Computed values

Na2PtSe2 (Immm) by r2SCAN+rVV10 → formation energy -0.92 eV/atom
Rb5Sc3Mo2Se10 (C2/m) by r2SCAN+rVV10 → formation energy -1.45 eV/atom